First-principles data

Th₂TiN₄ [Cmce, #64] was studied in DFT (r2SCAN), where its electron effective mass equals 0.30 m₀.
TiBr₃ [P1̄, #2] was studied in r2SCAN+U+rVV10, where its minimum Ti–Br interatomic distance equals 2.54 Å.
Within hybrid DFT (HSE06), Cu2ZrTe2Se [C2/m] is found to have a computed Eg (direct) of 0.57 eV, a bandgap calculated with spin–orbit coupling (SOC) of 0.18 eV and a computed smallest direct gap including spin–orbit coupling (SOC) of 0.50 eV.
CsTl₂NpBr₈ [P2/m, #10] was studied in r2SCAN+U, where its EFG tensor eigenvalue Vzz for Cs equals 4.94 ×10²¹ V/m², its asymmetry parameter η of the Cs EFG tensor equals 0.30, its magnitude of the Cs quadrupole coupling constant equals 0.410 MHz, its highest zero-field quadrupole resonance frequency of the Cs nuclei equals 0.087 MHz, its EFG tensor eigenvalue Vzz for Tl equals 14.3 ×10²¹ V/m² and its asymmetry parameter η of the Tl EFG tensor equals 0.68.
SrCu(CO₃)₂ [P1̄, #2] was studied in hybrid DFT (HSE06), where its computed Eg (direct) equals 4.21 eV.
Within DFT (r2SCAN), MgCo₂S₄ [Fd3̄m, #227] is found to have a density of states effective mass for electrons of 3.4 m₀, a Nc at 300 K of 1.6e+20 cm^-3, a gap to the next-higher conduction band of 0.00 eV, a hole effective mass of 2.8 m₀, a valence-band density-of-states effective mass of 14 m₀ and an effective density of states for holes at T = 300 K of 1.3e+21 cm^-3.
Within r2SCAN+rVV10, Cs3Ho2ScTe6 [C2/m] is found to have a me* along a of 0.46 m₀, an effective electron mass in the b direction of 0.47 m₀ and an effective mass of electrons along the ab-plane normal of 0.70 m₀.
(H₃O)ClO₄ [P2₁/c, #14] was studied in r2SCAN+rVV10 shifted to the HSE06 gap, where its refractive index at 589 nm normal to the ab plane equals 1.56, its refractive index at 589 nm for light polarized along b equals 1.59 and its refractive index na at 589 nm equals 1.60.
SrCaAs2 [P-62m] was studied in r2SCAN+rVV10, where its density of states at the Fermi level equals 0.021 per eV per atom.
Within DFT (r2SCAN), Y₂RhSi₃ [Fmmm, #69] is found to have a ΔEf of -1.00 eV/atom.
La₆MgCo₃ [Cmc2₁, #36] was studied in DFT (r2SCAN), where its average Bader charge of La equals 0.81 e, its average Bader charge of Mg equals 0.29 e and its average Bader charge of Co equals -1.72 e.
RaAgAmS₃ [C2/m, #12] was studied in r2SCAN+rVV10, where its EF-referenced center of mass of the occupied S 3p partial DOS equals -2.66 eV.
Sr₃Cu₄Al₄ [I4̄3m, #217] was studied in DFT (r2SCAN), where its ΔEf equals -0.21 eV/atom.
Within DFT (r2SCAN), Sc₄IrZn₃ [P4/mmm, #123] is found to have a Bader volume averaged over Sc sites of 11.5 Å3, a Bader volume averaged over Ir sites of 26.6 Å3 and a Bader volume averaged over Zn sites of 23.6 Å3.
Within r2SCAN+U, MgMoF₅ [P2₁/c, #14] is found to have a n(Mo 4d) per atom summed over filled states of 3.8, a molybdenum 4d band centre (filled states only, valence band top at zero) of -2.57 eV, a n(F 2p) per atom summed over filled states of 5.7 and a fluorine 2p band centre (filled states only, valence band top at zero) of -4.53 eV.
Mn₂Fe [P6̄2m, #189] was studied in DFT (r2SCAN), where its ΔEf equals 0.15 eV/atom.
Sc₈Ge₃PS₄ [R3̄m, #166] was studied in DFT (r2SCAN), where its perceptual lightness L* equals 71, its a* (CIELAB colour) equals 0.00, its b* value equals 5 and its metric chroma C*ab equals 5.
Within r2SCAN+rVV10, C₃₀H₂₀Co₂N₆O₈ [P1̄, #2] is found to have an elastic stiffness constant C24 of -1.0 GPa, an elastic stiffness constant C25 of -1.1 GPa, an elastic stiffness constant C26 of -2.9 GPa, an elastic stiffness constant C34 of 7.6 GPa, an elastic stiffness constant C35 of -2.1 GPa and an elastic stiffness constant C36 of -3.1 GPa.
Ca₃Ga₂Si [Pnma, #62] was studied in DFT (r2SCAN), where its minimum Ga–Si interatomic distance equals 2.49 Å, its minimum Ca–Si interatomic distance equals 3.00 Å and its minimum Ca–Ga interatomic distance equals 3.10 Å.
Within r2SCAN+U, YCrWO₆ [P3̄1c, #163] is found to have an effective density of states for holes at T = 300 K of 7.9e+20 cm^-3, an energy separation to the next valence band of the same spin of 0.00 eV and an energy spacing ΔE between the α- and β-spin valence-band tops of 1.29 eV.
Within hybrid DFT (HSE06), BaMoOF₄ [Pbcm, #57] is found to have a largest absolute integrated magnetization in any Mo atomic sphere of 1.08 μ_B.
Ce₃As₂N₂ [C2/m, #12] was studied in hybrid DFT (HSE06), where its computed Eg (direct) equals 0.89 eV and its bandgap calculated with spin–orbit coupling (SOC) equals 0.65 eV.
Y₅RhIn₄ [P4/mmm, #123] was studied in DFT (r2SCAN), where its Bader volume averaged over Y sites equals 17.7 Å3, its Bader volume averaged over Rh sites equals 27.8 Å3 and its Bader volume averaged over In sites equals 33.8 Å3.
Within DFT (r2SCAN), Na₂BeS₂ [Ibam, #72] is found to have an electron effective mass of 0.34 m₀.
RbAg2MnCl6 [P-1] was studied in r2SCAN+U+rVV10, where its electron effective mass equals 13.00 m₀.
Within DFT (r2SCAN), YMg₆Zn₂ [P4/mmm, #123] is found to have a bare conduction-electron plasma energy Ep of 5.95 eV, a lowest unscreened intraband plasma energy over electric-field directions of 5.26 eV, a lowest plasmon frequency of 11.70 eV, a localised surface plasmon Q factor (−ε1/ε2) for 633 nm light of 0.91, a total solar absorptance of an opaque surface of 22 % and a visible light transmission (VLT) through a 10 nm film of 18 %.
Within r2SCAN+rVV10, Sr₂CaPd₄Bi₃ [P4̄m2, #115] is found to have an average Bader charge of Sr of 1.41 e, an average Bader charge of Ca of 1.32 e, an average Bader charge of Pd of -0.81 e and an average Bader charge of Bi of -0.29 e.
Tl₃NpSe₃ [P2₁/m, #11] was studied in r2SCAN+rVV10, where its m(Np) equals 3.70 μ_B.
Within DFT (r2SCAN), YbZn₁₁ [I4₁/amd, #141] is found to have a density of states at the Fermi level of 0.21 per eV per atom.
C₁₄H₁₀O₂N₂Br₂ [P1̄, #2] was studied in r2SCAN+rVV10, where its hole effective mass at 15° from the c* axis equals 0.61 m₀ and its hole effective mass at 13° from the b axis equals 2.3 m₀.
GdVO4 [I41/amd] was studied in DFT (r2SCAN), where its K/μ equals 2.76, its longitudinal wave velocity equals 6.03 km/s, its sound velocity vT (shear mode) equals 2.98 km/s, its vm equals 3.34 km/s, its θD equals 415 K and its lower limit of lattice thermal conductivity equals 1.2 W m-1 K-1.
Within r2SCAN+rVV10 shifted to the HSE06 gap, Rb₄I₃Br [Cmmm, #65] is found to have an optical absorption edge at 1 μm⁻¹ (direct transitions only) of 4.93 eV, a computed absorption edge offset above Eg of 0.06 eV, an optical absorption edge at 10 μm⁻¹ (direct transitions only) of 5.89 eV, a linear absorption coefficient (direct transitions, 589 nm) of 0.00 per μm and a η_max of an ideal 0.5 μm thick solar cell (direct transitions only) of 0.0 %.